Simulation summary

formula, symmetry, functional, mean bond length between the Sr site and its 8 nearest neighbours [Å]
monoclinic Sr₂N₂F, C2/c, r2SCAN, 2.719